Relaxed structures from a DFT study of O at the Σ9 (221)[1-10] symmetric tilt grain boundary in bcc W

They can include metastable forms and reference structures, such as a clean host or a free molecule. Learned potentials proposed many of the starting structures, and made any amorphous part.

A periodic cell (OW148), relaxed in r2SCAN with the first 21 atoms held:
149
Lattice="11.2041 -6.7224 0 2.2408 6.7224 0 0 0 26.5355" pbc="T T T"
W 1.91 5.359 0.005
W 10.333 -1.673 0.232
W 1.039 2.964 0.796
W 5.699 3 0.773
W 7.982 -3.824 0.975
W 3.435 1.227 1.162
W 10.158 -5.342 1.298
W 7.951 1.396 1.281
W 1.156 0.064 1.926
W 5.783 0.05 1.89
W 12.121 0.029 24.604
W 3.322 0.076 24.6
W 5.559 1.39 25.25
W 9.988 1.42 25.211
W 1.021 1.227 25.325
W 9.931 -3.832 25.562
W 7.912 2.999 25.694
W 3.281 2.976 25.755
W 7.577 -1.688 26.28
W 4.79 -1.349 26.514
W 4.476 5.327 26.528
W 10.185 0.087 2.014
W 3.464 -1.496 2.429
W 7.983 -1.496 2.431
W 12.36 -1.502 2.503
W 3.43 3.733 2.718
W 5.707 -2.988 2.8
W 10.159 -2.998 2.929
W 5.672 2.252 3.416
W 7.923 -4.486 3.532
W 1.204 2.253 3.453
W 3.445 0.771 3.939
W 10.169 -5.958 4.022
W 7.921 0.773 3.993
W 5.688 -0.757 4.488
W 3.437 5.96 4.499
W 10.152 -0.748 4.571
W 7.915 -2.23 5.047
W 5.672 4.474 4.999
W 12.392 -2.244 5.051
W 3.429 2.994 5.505
W 7.91 2.994 5.531
W 10.155 -3.726 5.584
W 1.191 1.506 6.08
W 5.666 1.501 6.051
W 10.151 1.509 6.125
W 3.428 0.001 6.572
W 7.903 0 6.622
W 12.385 0.012 6.632
W 5.667 -1.501 7.104
W 3.416 5.231 7.091
W 10.142 -1.491 7.175
W 5.66 3.737 7.64
W 7.904 -2.997 7.712
W 12.371 -2.981 7.684
W 10.14 -4.461 8.228
W 3.413 2.249 8.167
W 7.9 2.234 8.178
W 1.188 0.793 8.669
W 5.637 0.762 8.65
W 10.129 0.772 8.753
W 3.411 -0.764 9.204
W 12.346 -0.736 9.248
W 7.906 -0.78 9.252
W 3.38 4.518 9.638
W 5.665 -2.27 9.702
W 10.13 -2.251 9.823
W 5.625 3.019 10.279
W 1.198 3.031 10.441
W 7.875 -3.749 10.52
W 10.153 -5.211 10.81
W 3.425 1.531 10.84
W 7.819 1.478 10.767
W 5.592 -0.122 11.155
W 1.22 -0.035 11.162
W 10.089 -0.068 11.367
W 7.811 -1.339 12.023
W 12.396 -1.274 12.017
W 3.538 4.044 12.193
O 5.615 4.096 12.175
W 5.439 -2.983 12.332
W 10.187 -3.002 12.49
W 3.437 -0.634 12.606
W 9.107 -5.343 13.263
W 5.977 1.182 13.258
W 0.601 1.274 13.253
W 8.706 1.399 13.257
W 3.303 2.098 13.732
W 7.768 -3.027 14.024
W 12.401 -2.961 14.064
W 5.519 3.719 14.242
W 10.066 -1.223 14.418
W 5.556 -1.443 14.592
W 3.347 5.288 14.622
W 7.743 -0.081 15.189
W 12.359 -0.062 15.199
W 3.321 -0.008 15.238
W 10.028 1.493 15.701
W 1.102 1.513 15.798
W 5.54 1.501 15.809
W 10.038 -3.722 16.035
W 7.787 2.981 16.148
W 3.317 3.022 16.284
W 7.809 -2.263 16.708
W 12.257 -2.24 16.747
W 5.562 4.498 16.805
W 10.034 -0.763 17.231
W 5.55 -0.764 17.293
W 3.312 5.974 17.313
W 10.023 -5.955 17.799
W 7.798 0.755 17.801
W 3.306 0.757 17.872
W 7.795 -4.475 18.3
W 5.543 2.246 18.368
W 1.056 2.254 18.35
W 5.551 -2.988 18.833
W 10.025 -2.992 18.813
W 3.295 3.748 18.895
W 3.299 -1.493 19.415
W 7.79 -1.494 19.352
W 12.255 -1.495 19.387
W 1.043 0.005 19.934
W 5.544 0.005 19.918
W 10.024 0.001 19.878
W 10.017 -5.223 20.42
W 7.78 1.508 20.419
W 3.287 1.502 20.467
W 7.779 -3.731 20.934
W 1.045 2.994 20.997
W 5.536 3.009 21.004
W 5.539 -2.231 21.467
W 10.01 -2.244 21.475
W 3.283 4.476 21.519
W 3.285 -0.752 22.022
W 12.232 -0.775 22.016
W 7.78 -0.74 21.96
W 5.531 0.792 22.537
W 10.002 0.761 22.498
W 1.033 0.756 22.567
W 10.008 -4.504 23.018
W 7.772 2.264 23.039
W 3.28 2.266 23.094
W 7.772 -2.994 23.586
W 12.212 -3.008 23.752
W 5.536 3.757 23.768
W 5.575 -1.476 24.009
W 9.939 -1.504 24.09
W 3.25 5.216 24.093
W 7.779 0.103 24.54

A periodic cell (W148), relaxed in r2SCAN with the first 21 atoms held:
148
Lattice="11.2041 -6.7224 0 2.2408 6.7224 0 0 0 26.5355" pbc="T T T"
W 1.91 5.359 0.005
W 10.333 -1.673 0.232
W 1.039 2.964 0.796
W 5.699 3 0.773
W 7.982 -3.824 0.975
W 3.435 1.227 1.162
W 10.158 -5.342 1.298
W 7.951 1.396 1.281
W 1.156 0.064 1.926
W 5.783 0.05 1.89
W 12.121 0.029 24.604
W 3.322 0.076 24.6
W 5.559 1.39 25.25
W 9.988 1.42 25.211
W 1.021 1.227 25.325
W 9.931 -3.832 25.562
W 7.912 2.999 25.694
W 3.281 2.976 25.755
W 7.577 -1.688 26.28
W 4.79 -1.349 26.514
W 4.476 5.327 26.528
W 10.188 0.083 2.02
W 3.467 -1.501 2.433
W 7.985 -1.501 2.436
W 12.366 -1.507 2.507
W 3.436 3.727 2.729
W 5.709 -2.995 2.811
W 10.163 -3.004 2.934
W 5.677 2.245 3.423
W 7.928 -4.493 3.536
W 1.212 2.245 3.459
W 3.452 0.761 3.949
W 10.178 -5.967 4.029
W 7.925 0.763 4.001
W 5.693 -0.766 4.496
W 3.447 5.947 4.507
W 10.16 -0.758 4.576
W 5.682 4.463 5.015
W 12.404 -2.256 5.058
W 7.921 -2.24 5.056
W 3.441 2.979 5.519
W 7.918 2.983 5.542
W 10.165 -3.738 5.59
W 1.205 1.489 6.091
W 5.675 1.485 6.069
W 10.16 1.496 6.129
W 3.442 -0.015 6.59
W 7.911 -0.015 6.633
W 12.4 -0.005 6.638
W 5.675 -1.517 7.126
W 3.431 5.212 7.111
W 10.154 -1.506 7.181
W 7.912 -3.011 7.721
W 12.391 -3.001 7.694
W 5.673 3.721 7.659
W 10.156 -4.481 8.23
W 3.43 2.226 8.188
W 7.91 2.22 8.189
W 5.649 0.741 8.686
W 1.208 0.768 8.682
W 10.146 0.753 8.748
W 3.433 -0.785 9.232
W 7.907 -0.798 9.263
W 12.374 -0.763 9.256
W 5.66 -2.299 9.743
W 3.417 4.469 9.672
W 10.149 -2.268 9.817
W 5.653 2.962 10.342
W 1.215 2.996 10.445
W 7.897 -3.758 10.518
W 10.169 -5.224 10.806
W 7.848 1.477 10.759
W 3.452 1.494 10.869
W 5.608 -0.192 11.228
W 1.227 -0.087 11.186
W 10.113 -0.071 11.348
W 7.863 -1.339 12.011
W 12.4 -1.292 12.01
W 3.558 4.026 12.211
W 5.498 -2.969 12.416
W 10.199 -3.011 12.483
W 3.378 -0.643 12.653
W 5.988 1.429 13.104
W 0.601 1.272 13.24
W 8.719 1.391 13.231
W 9.114 -5.341 13.256
W 3.29 2.089 13.732
W 7.772 -3.011 14.012
W 12.397 -2.956 14.07
W 5.533 3.833 14.139
W 10.061 -1.21 14.411
W 5.534 -1.372 14.557
W 3.322 5.301 14.62
W 3.286 0.023 15.248
W 7.71 -0.033 15.156
W 12.348 -0.048 15.2
W 10.025 1.513 15.684
W 1.083 1.534 15.795
W 5.522 1.541 15.755
W 10.024 -3.701 16.029
W 7.781 3.005 16.094
W 3.31 3.04 16.27
W 7.793 -2.234 16.686
W 12.242 -2.227 16.749
W 5.555 4.516 16.779
W 10.016 -0.745 17.218
W 5.535 -0.736 17.264
W 3.298 5.989 17.308
W 10.01 -5.94 17.795
W 7.782 0.778 17.773
W 3.295 0.772 17.86
W 7.779 -4.456 18.284
W 1.046 2.27 18.347
W 5.538 2.263 18.339
W 5.539 -2.971 18.809
W 10.011 -2.976 18.805
W 3.288 3.759 18.884
W 7.777 -1.477 19.335
W 3.291 -1.482 19.398
W 12.244 -1.482 19.381
W 1.036 0.016 19.929
W 5.536 0.019 19.899
W 10.012 0.015 19.866
W 10.006 -5.211 20.413
W 7.771 1.521 20.403
W 3.282 1.512 20.458
W 7.768 -3.719 20.922
W 1.038 3.004 20.992
W 5.53 3.017 20.99
W 5.531 -2.221 21.454
W 10.001 -2.234 21.468
W 3.278 4.484 21.511
W 7.772 -0.73 21.949
W 12.225 -0.766 22.011
W 3.281 -0.746 22.015
W 5.526 0.798 22.528
W 9.995 0.768 22.492
W 1.029 0.763 22.563
W 10.002 -4.498 23.014
W 7.767 2.269 23.032
W 3.277 2.271 23.09
W 7.767 -2.989 23.579
W 12.209 -3.003 23.745
W 5.534 3.761 23.759
W 5.572 -1.473 24.005
W 9.935 -1.501 24.087
W 3.247 5.219 24.089
W 7.777 0.105 24.535

A slab (OW148), relaxed in r2SCAN with the first 21 atoms held:
149
Lattice="11.2041 -6.7224 0 2.2408 6.7224 0 0 0 38.45" pbc="T T F"
W 12.135 0.045 17.846
W 3.333 0.087 17.829
W 10.001 1.436 18.449
W 5.567 1.406 18.485
W 1.035 1.242 18.561
W 9.951 -3.811 18.805
W 7.915 3.011 18.934
W 3.298 2.985 18.987
W 7.59 -1.7 19.504
W 4.804 -1.333 19.755
W 4.493 5.34 19.76
W 1.932 5.364 19.775
W 10.347 -1.648 20.003
W 5.712 3.011 20.547
W 1.056 2.975 20.565
W 7.99 -3.815 20.746
W 3.447 1.26 20.946
W 10.169 -5.329 21.072
W 7.964 1.414 21.062
W 1.169 0.076 21.694
W 5.792 0.073 21.661
W 1.036 0.88 6.504
W 5.516 0.883 6.5
W 10.002 0.883 6.494
W 10.002 -4.417 6.94
W 3.276 2.308 6.942
W 7.759 2.307 6.937
W 7.758 -2.926 7.416
W 12.241 -2.927 7.422
W 5.515 3.796 7.421
W 5.515 -1.46 7.866
W 10 -1.459 7.864
W 3.274 5.26 7.872
W 3.275 0.006 8.295
W 7.758 0.007 8.289
W 12.241 0.004 8.293
W 1.036 1.516 8.916
W 5.514 1.52 8.912
W 9.999 1.518 8.907
W 10.001 -3.723 9.435
W 3.275 3 9.441
W 7.757 3.002 9.432
W 7.759 -2.222 9.946
W 12.241 -2.225 9.959
W 5.513 4.501 9.957
W 5.514 -0.733 10.476
W 10.003 -0.737 10.473
W 3.276 5.986 10.486
W 10.002 -5.958 11.014
W 3.273 0.767 11.023
W 7.757 0.768 11.007
W 7.761 -4.46 11.562
W 1.038 2.259 11.58
W 5.514 2.267 11.573
W 5.514 -2.958 12.079
W 10.003 -2.968 12.087
W 3.275 3.757 12.103
W 3.272 -1.465 12.611
W 7.761 -1.462 12.592
W 12.242 -1.475 12.616
W 5.513 0.031 13.131
W 10.004 0.021 13.123
W 1.032 0.018 13.15
W 10.004 -5.216 13.664
W 3.273 1.513 13.682
W 7.756 1.525 13.653
W 7.76 -3.717 14.171
W 1.038 3.003 14.216
W 5.517 3.019 14.21
W 5.52 -2.214 14.691
W 10 -2.23 14.713
W 3.275 4.488 14.732
W 12.229 -0.764 15.246
W 3.275 -0.743 15.237
W 7.764 -0.725 15.194
W 9.994 0.774 15.737
W 1.032 0.766 15.789
W 5.522 0.804 15.758
W 10.007 -4.492 16.255
W 3.277 2.276 16.312
W 7.762 2.277 16.271
W 7.767 -2.974 16.823
W 12.219 -2.994 16.982
W 5.532 3.773 16.986
W 5.568 -1.462 17.241
W 9.942 -1.487 17.325
W 3.254 5.229 17.32
W 7.78 0.114 17.778
W 10.207 0.098 21.804
W 3.484 -1.485 22.211
W 8.001 -1.487 22.208
W 12.388 -1.496 22.282
W 3.458 3.744 22.514
W 5.729 -2.977 22.587
W 10.186 -2.991 22.702
W 1.236 2.257 23.235
W 5.702 2.262 23.206
W 7.952 -4.476 23.311
W 3.476 0.779 23.728
W 10.205 -5.949 23.801
W 7.949 0.782 23.776
W 5.718 -0.745 24.272
W 10.191 -0.739 24.348
W 3.473 5.963 24.289
W 7.955 -2.214 24.817
W 12.433 -2.236 24.828
W 5.711 4.486 24.785
W 3.472 3.007 25.298
W 7.948 3.013 25.316
W 10.197 -3.717 25.361
W 5.71 1.52 25.839
W 1.238 1.515 25.861
W 10.193 1.517 25.889
W 3.473 0.02 26.362
W 7.946 0.019 26.393
W 12.442 0.014 26.413
W 5.709 -1.474 26.887
W 3.477 5.235 26.895
W 10.189 -1.49 26.958
W 5.711 3.748 27.445
W 7.952 -2.98 27.482
W 12.436 -2.986 27.477
W 10.195 -4.47 28.006
W 3.481 2.247 27.982
W 7.947 2.248 27.98
W 10.18 0.749 28.544
W 1.245 0.752 28.508
W 5.71 0.756 28.506
W 3.474 -0.743 29.016
W 7.951 -0.746 29.047
W 12.422 -0.724 29.017
W 5.71 -2.221 29.552
W 3.462 4.515 29.55
W 10.216 -2.241 29.684
W 7.964 -3.718 30.131
W 1.24 3.008 30.101
W 5.709 2.981 30.149
W 10.192 -5.231 30.529
W 7.944 1.54 30.587
W 3.486 1.551 30.616
W 1.226 0.027 31.004
W 5.721 0.052 31.038
W 10.201 0.062 31.047
W 3.476 -1.437 31.513
W 7.917 -1.4 31.499
W 12.451 -1.436 31.623
W 5.725 -2.88 31.951
W 3.472 3.873 32.037
O 1.98 4.439 33.174

A slab (OW147), relaxed in r2SCAN with the first 21 atoms held:
148
Lattice="11.2041 -6.7224 0 2.2408 6.7224 0 0 0 38.45" pbc="T T F"
W 12.135 0.045 17.846
W 3.333 0.087 17.829
W 10.001 1.436 18.449
W 5.567 1.406 18.485
W 1.035 1.242 18.561
W 9.951 -3.811 18.805
W 7.915 3.011 18.934
W 3.298 2.985 18.987
W 7.59 -1.7 19.504
W 4.804 -1.333 19.755
W 4.493 5.34 19.76
W 1.932 5.364 19.775
W 10.347 -1.648 20.003
W 5.712 3.011 20.547
W 1.056 2.975 20.565
W 7.99 -3.815 20.746
W 3.447 1.26 20.946
W 10.169 -5.329 21.072
W 7.964 1.414 21.062
W 1.169 0.076 21.694
W 5.792 0.073 21.661
W 1.036 0.881 6.504
W 5.516 0.884 6.501
W 10.002 0.883 6.494
W 10.002 -4.416 6.94
W 3.276 2.309 6.943
W 7.759 2.307 6.937
W 7.758 -2.925 7.416
W 12.241 -2.926 7.422
W 5.515 3.797 7.421
W 5.515 -1.459 7.867
W 10 -1.458 7.864
W 3.274 5.261 7.872
W 3.275 0.007 8.295
W 7.758 0.008 8.289
W 12.241 0.005 8.293
W 1.036 1.517 8.916
W 5.514 1.52 8.912
W 9.999 1.518 8.907
W 10.001 -3.722 9.435
W 3.275 3 9.441
W 7.757 3.002 9.432
W 7.759 -2.221 9.946
W 12.241 -2.225 9.959
W 5.513 4.502 9.957
W 5.515 -0.733 10.476
W 10.003 -0.737 10.473
W 3.276 5.986 10.486
W 10.002 -5.958 11.014
W 3.273 0.768 11.024
W 7.757 0.769 11.007
W 7.761 -4.46 11.562
W 1.038 2.26 11.58
W 5.514 2.267 11.574
W 5.514 -2.958 12.079
W 10.003 -2.968 12.087
W 3.275 3.757 12.104
W 3.273 -1.465 12.612
W 7.762 -1.462 12.592
W 12.242 -1.474 12.616
W 5.513 0.031 13.131
W 10.004 0.022 13.123
W 1.033 0.018 13.15
W 10.004 -5.216 13.664
W 3.273 1.513 13.682
W 7.756 1.525 13.653
W 7.76 -3.716 14.171
W 1.038 3.003 14.216
W 5.517 3.02 14.21
W 5.52 -2.214 14.691
W 10 -2.23 14.713
W 3.275 4.488 14.733
W 12.229 -0.764 15.246
W 3.275 -0.743 15.237
W 7.764 -0.724 15.194
W 9.994 0.774 15.737
W 1.032 0.766 15.789
W 5.522 0.804 15.758
W 10.006 -4.492 16.255
W 3.277 2.276 16.312
W 7.762 2.277 16.271
W 7.768 -2.975 16.824
W 12.218 -2.994 16.982
W 5.532 3.773 16.986
W 5.568 -1.462 17.241
W 9.941 -1.487 17.325
W 3.254 5.228 17.32
W 7.78 0.114 17.778
W 10.208 0.1 21.802
W 3.485 -1.483 22.213
W 8.003 -1.484 22.208
W 12.389 -1.495 22.28
W 3.46 3.744 22.515
W 5.728 -2.972 22.585
W 10.187 -2.988 22.701
W 1.239 2.258 23.234
W 5.706 2.265 23.207
W 7.95 -4.471 23.311
W 3.48 0.78 23.727
W 10.206 -5.947 23.803
W 7.948 0.787 23.778
W 5.72 -0.741 24.273
W 10.19 -0.737 24.34
W 3.478 5.965 24.285
W 7.949 -2.21 24.819
W 12.436 -2.234 24.82
W 5.723 4.491 24.791
W 3.48 3.008 25.296
W 7.948 3.02 25.325
W 10.2 -3.707 25.356
W 5.71 1.516 25.848
W 1.247 1.52 25.852
W 10.192 1.526 25.881
W 3.477 0.014 26.368
W 7.951 0.028 26.39
W 12.442 0.022 26.393
W 5.717 -1.474 26.934
W 3.478 5.243 26.887
W 10.192 -1.476 26.95
W 7.955 -2.97 27.481
W 12.441 -2.98 27.463
W 5.713 3.752 27.463
W 10.201 -4.466 27.993
W 3.482 2.25 27.977
W 7.946 2.257 27.991
W 1.241 0.749 28.493
W 5.719 0.768 28.501
W 10.193 0.763 28.522
W 3.489 -0.735 29.042
W 7.942 -0.713 29.044
W 12.439 -0.723 29.033
W 3.471 4.508 29.539
W 5.71 -2.225 29.629
W 10.197 -2.233 29.672
W 7.955 -3.708 30.073
W 1.221 3.007 30.107
W 5.73 2.992 30.131
W 10.204 -5.175 30.545
W 7.95 1.544 30.543
W 3.455 1.557 30.533
W 1.23 0.062 31.026
W 10.192 0.086 31.021
W 5.745 0.009 31.145
W 8.05 -1.398 31.445
W 12.454 -1.378 31.488
W 3.399 -1.4 31.584
W 3.417 3.844 31.931
O 4.825 -0.715 32.694

A slab (OW147), relaxed in r2SCAN with the first 21 atoms held:
148
Lattice="11.2041 -6.7224 0 2.2408 6.7224 0 0 0 38.45" pbc="T T F"
W 12.135 0.045 17.846
W 3.333 0.087 17.829
W 10.001 1.436 18.449
W 5.567 1.406 18.485
W 1.035 1.242 18.561
W 9.951 -3.811 18.805
W 7.915 3.011 18.934
W 3.298 2.985 18.987
W 7.59 -1.7 19.504
W 4.804 -1.333 19.755
W 4.493 5.34 19.76
W 1.932 5.364 19.775
W 10.347 -1.648 20.003
W 5.712 3.011 20.547
W 1.056 2.975 20.565
W 7.99 -3.815 20.746
W 3.447 1.26 20.946
W 10.169 -5.329 21.072
W 7.964 1.414 21.062
W 1.169 0.076 21.694
W 5.792 0.073 21.661
W 1.036 0.881 6.504
W 5.516 0.884 6.501
W 10.002 0.884 6.494
W 10.002 -4.416 6.94
W 3.276 2.309 6.943
W 7.759 2.308 6.937
W 7.758 -2.925 7.416
W 12.241 -2.926 7.422
W 5.515 3.797 7.421
W 5.515 -1.459 7.866
W 10 -1.458 7.864
W 3.274 5.261 7.872
W 3.275 0.007 8.295
W 7.758 0.008 8.289
W 12.241 0.005 8.293
W 1.035 1.517 8.916
W 5.514 1.521 8.912
W 9.999 1.518 8.907
W 10.001 -3.722 9.435
W 3.275 3.001 9.441
W 7.757 3.003 9.432
W 7.759 -2.221 9.946
W 12.24 -2.224 9.959
W 5.513 4.502 9.957
W 5.514 -0.733 10.476
W 10.003 -0.736 10.473
W 3.276 5.986 10.486
W 10.002 -5.958 11.014
W 3.273 0.768 11.023
W 7.757 0.769 11.007
W 7.761 -4.46 11.562
W 1.038 2.26 11.58
W 5.514 2.268 11.573
W 5.514 -2.957 12.079
W 10.003 -2.967 12.087
W 3.275 3.757 12.104
W 3.272 -1.464 12.612
W 7.761 -1.462 12.592
W 12.242 -1.474 12.616
W 5.513 0.031 13.131
W 10.004 0.022 13.123
W 1.032 0.019 13.15
W 10.004 -5.216 13.664
W 3.273 1.513 13.682
W 7.756 1.525 13.653
W 7.76 -3.716 14.171
W 1.038 3.003 14.216
W 5.517 3.02 14.21
W 5.52 -2.213 14.691
W 10 -2.23 14.713
W 3.275 4.488 14.733
W 12.229 -0.764 15.246
W 3.275 -0.743 15.237
W 7.764 -0.724 15.194
W 9.994 0.774 15.737
W 1.032 0.766 15.789
W 5.522 0.804 15.758
W 10.007 -4.491 16.255
W 3.277 2.277 16.312
W 7.761 2.277 16.271
W 7.767 -2.975 16.823
W 12.218 -2.994 16.982
W 5.532 3.773 16.986
W 5.567 -1.461 17.241
W 9.941 -1.487 17.325
W 3.254 5.229 17.32
W 7.78 0.114 17.778
W 10.208 0.098 21.801
W 3.484 -1.484 22.213
W 8.002 -1.486 22.205
W 12.389 -1.498 22.283
W 3.458 3.744 22.505
W 5.729 -2.974 22.585
W 10.188 -2.992 22.702
W 1.24 2.253 23.239
W 5.7 2.265 23.209
W 7.953 -4.475 23.308
W 3.476 0.78 23.731
W 10.209 -5.953 23.803
W 7.948 0.784 23.772
W 5.716 -0.745 24.27
W 10.191 -0.739 24.338
W 3.478 5.959 24.289
W 7.955 -2.211 24.812
W 12.445 -2.238 24.828
W 5.704 4.486 24.788
W 3.472 3.005 25.314
W 7.947 3.016 25.312
W 10.205 -3.715 25.355
W 5.708 1.524 25.835
W 1.242 1.504 25.861
W 10.194 1.521 25.876
W 3.472 0.019 26.37
W 7.948 0.023 26.384
W 12.445 0.01 26.398
W 5.705 -1.467 26.886
W 10.199 -1.486 26.942
W 3.478 5.231 26.939
W 7.952 -2.977 27.463
W 1.242 3.728 27.48
W 5.711 3.741 27.457
W 10.195 -4.479 27.99
W 3.486 2.245 27.993
W 7.946 2.258 27.969
W 1.231 0.742 28.532
W 5.711 0.768 28.493
W 10.194 0.758 28.518
W 3.484 -0.735 29.038
W 7.961 -0.734 29.023
W 12.422 -0.746 29.03
W 5.723 -2.222 29.54
W 10.182 -2.253 29.656
W 3.488 4.465 29.668
W 7.961 -3.708 30.105
W 1.237 3.001 30.056
W 5.705 2.992 30.146
W 10.187 -5.178 30.533
W 3.469 1.527 30.615
W 7.973 1.563 30.586
W 1.107 0.016 31.04
W 5.796 0.049 30.999
W 10.214 0.086 31.021
W 12.368 -1.407 31.445
W 3.588 -1.369 31.508
W 7.95 -1.364 31.481
W 5.716 -2.862 31.947
O 2.728 0.364 32.2

A slab (OW148), relaxed in r2SCAN with the first 21 atoms held:
149
Lattice="11.2041 -6.7224 0 2.2408 6.7224 0 0 0 38.45" pbc="T T F"
W 12.135 0.045 17.846
W 3.333 0.087 17.829
W 10.001 1.436 18.449
W 5.567 1.406 18.485
W 1.035 1.242 18.561
W 9.951 -3.811 18.805
W 7.915 3.011 18.934
W 3.298 2.985 18.987
W 7.59 -1.7 19.504
W 4.804 -1.333 19.755
W 4.493 5.34 19.76
W 1.932 5.364 19.775
W 10.347 -1.648 20.003
W 5.712 3.011 20.547
W 1.056 2.975 20.565
W 7.99 -3.815 20.746
W 3.447 1.26 20.946
W 10.169 -5.329 21.072
W 7.964 1.414 21.062
W 1.169 0.076 21.694
W 5.792 0.073 21.661
O 4.744 2.613 5.758
W 0.963 0.864 6.509
W 5.653 0.926 6.467
W 10.038 0.88 6.492
W 3.14 2.282 6.913
W 9.991 -4.399 6.952
W 7.863 2.298 6.961
W 5.51 3.783 7.338
W 7.784 -2.899 7.412
W 12.239 -2.909 7.421
W 5.533 -1.451 7.824
W 10.008 -1.449 7.886
W 3.272 5.266 7.894
W 3.294 -0.001 8.273
W 7.782 0.012 8.302
W 12.234 0.008 8.321
W 1.019 1.513 8.928
W 5.527 1.532 8.896
W 10.014 1.523 8.92
W 3.272 3.003 9.421
W 7.762 3.021 9.437
W 10.004 -3.714 9.452
W 5.527 4.503 9.942
W 7.757 -2.213 9.951
W 12.243 -2.227 9.97
W 5.519 -0.726 10.464
W 10.004 -0.731 10.49
W 3.284 5.985 10.482
W 10.003 -5.957 11.028
W 3.276 0.772 11.005
W 7.756 0.777 11.008
W 7.759 -4.455 11.565
W 1.042 2.261 11.582
W 5.513 2.276 11.563
W 5.515 -2.951 12.077
W 10.002 -2.963 12.093
W 3.277 3.757 12.098
W 3.273 -1.464 12.6
W 7.759 -1.458 12.595
W 12.246 -1.472 12.623
W 1.037 0.019 13.149
W 5.511 0.034 13.124
W 10.003 0.027 13.128
W 10.005 -5.212 13.669
W 3.276 1.515 13.678
W 7.752 1.53 13.652
W 7.759 -3.712 14.175
W 1.04 3.005 14.218
W 5.518 3.023 14.206
W 5.518 -2.209 14.69
W 10 -2.227 14.716
W 3.278 4.49 14.732
W 12.23 -0.762 15.248
W 3.276 -0.74 15.236
W 7.762 -0.72 15.194
W 9.993 0.777 15.738
W 1.034 0.767 15.79
W 5.521 0.808 15.757
W 10.007 -4.49 16.257
W 3.279 2.278 16.312
W 7.761 2.279 16.271
W 7.766 -2.973 16.824
W 12.219 -2.994 16.982
W 5.532 3.775 16.987
W 5.568 -1.459 17.24
W 9.941 -1.486 17.326
W 3.254 5.23 17.32
W 7.779 0.115 17.779
W 10.209 0.098 21.806
W 3.484 -1.486 22.211
W 8.002 -1.488 22.208
W 12.389 -1.497 22.283
W 3.458 3.743 22.513
W 5.729 -2.977 22.588
W 10.187 -2.993 22.704
W 1.236 2.255 23.237
W 5.703 2.261 23.206
W 7.953 -4.477 23.312
W 3.476 0.778 23.728
W 10.206 -5.952 23.807
W 7.95 0.781 23.777
W 5.72 -0.746 24.272
W 10.19 -0.741 24.347
W 3.474 5.961 24.288
W 7.957 -2.215 24.82
W 12.432 -2.239 24.828
W 5.712 4.485 24.783
W 3.473 3.006 25.296
W 7.95 3.011 25.316
W 10.199 -3.715 25.362
W 5.711 1.52 25.839
W 1.238 1.515 25.86
W 10.192 1.517 25.891
W 3.474 0.018 26.359
W 7.949 0.018 26.393
W 12.439 0.017 26.405
W 5.709 -1.475 26.886
W 3.474 5.238 26.888
W 10.197 -1.489 26.963
W 5.71 3.747 27.441
W 7.952 -2.981 27.483
W 12.438 -2.985 27.475
W 10.195 -4.476 28.005
W 3.478 2.245 27.973
W 7.947 2.249 27.984
W 10.184 0.747 28.547
W 1.238 0.754 28.506
W 5.714 0.759 28.503
W 3.472 -0.736 29.02
W 7.948 -0.747 29.042
W 12.439 -0.74 29.048
W 5.702 -2.22 29.546
W 3.479 4.499 29.548
W 10.198 -2.26 29.692
W 7.958 -3.719 30.137
W 1.235 2.994 30.127
W 5.704 2.985 30.153
W 10.194 -5.203 30.552
W 3.477 1.529 30.598
W 7.95 1.542 30.598
W 1.217 0.056 31.038
W 5.721 0.053 31.037
W 10.194 0.065 31.042
W 3.462 -1.412 31.513
W 7.914 -1.397 31.495
W 12.489 -1.41 31.506
W 5.708 -2.864 31.948
W 3.469 3.864 31.958
